Q: What does SevenNet-l3i5 (machine-learned potential) give for orthorhombic FeW₃ in No. 65 (remark: doubtful: it relaxed to a cell whose proportions differ from the given one's by over 8%)?
A: The lowest optical phonon frequency at Γ (imaginary shown as negative) is 63.73 1/cm.

Q: What does PET-MAD-S 1.6 (machine-learned potential) give for Pt2ZnB in Imma?
A: The volume is 14.3 Å³ per atom.

Q: What does r2SCAN meta-GGA give for tetragonal Au₄Pd₂Ba in No. 139?
A: The volume is 20.0 Å³ per atom.

Task: estimate the r2SCAN meta-GGA result for Na2Be2AsP in Imma.
Answer: formation enthalpy -0.54 eV per atom

Task: estimate the Stillinger-Weber (force field) result for trigonal Zn₂HgSeTe₂ in No. 156.
Answer: C44 20.87 GPa, Poisson's ratio νH in the Hill approximation 0.338, isotropic aggregate VP 3.534 km s⁻¹, isotropic aggregate VS 1.750 km s⁻¹ and Debye temperature derived from elastic moduli 192.8 K

Q: What does r2SCAN+SOC give for orthorhombic ordered W₀.₅Mo₀.₅Pt in No. 25?
A: The calculated bandgap is 0.00 eV.

Q: What does DFT (PBEsol) give for Pd3In in Pm-3m (-1.5% biaxial strain in the (111) plane)?
A: The DOS within ~0.2 eV of EF is 0.806 states/eV per atom, the avg. Fermi velocity vF is 3.590 10⁵ m/s, the total energy per atom referenced to zero strain is 6.810 meV/atom and the average in-plane normal stress (+ tensile, − compressive) is -4.836 GPa.

Q: What does PET-OMAD-S+D3(BJ) (machine-learned potential) give for tetragonal ordered CdS₀.₆Te₀.₄ in No. 119 (uniaxially strained by -2.25% along [001], zero transverse strain)?
A: The total energy per atom referenced to zero strain is 2.700 meV/atom and the σ_uniaxial (tensile > 0) is -1.414 GPa.

Q: What does r2SCAN-L give for AlTiPt6 in P4/mmm?
A: The DOS within ~0.2 eV of EF is 0.532 states/eV per atom.

Q: What does PBEsol+DMFT give for MnFeNi4 in Pmmm?
A: The highest long-lived on-site d-electron moment in the paramagnetic (PM) phase is 3.369 μB and the largest instantaneous d-shell moment m_inst is 3.566 μB.

Task: estimate the optB86b-vdW result for Mo2RuNi in Pmm2.
Answer: DOS within ~0.2 eV of EF 1.019 states/eV per atom and avg. Fermi velocity vF 3.467 10⁵ m/s

Q: What does AK13 give for orthorhombic AuK₂As in No. 63?
A: The me* is 0.47 m₀.